Computed values

DFT-r2SCAN run on V_O with 2 added H near the a-La2O3/a-SiO2 interface, distance from interface 1 into the amorphous La2O3: 1.8 Å (remark: one site in one model; the defect moves or rebonds away from this site; a lower structure may be missing; the passivant doesn't stay bonded at the defect; an unsure charge correction; its depth differs with its charge; not checked against measurements) finished: E_b (positive = bound) vs. 2 isolated interstitial H atoms 5.5 Å into a-La2O3, E_F at the VBM of a-La2O3 = -0.77 eV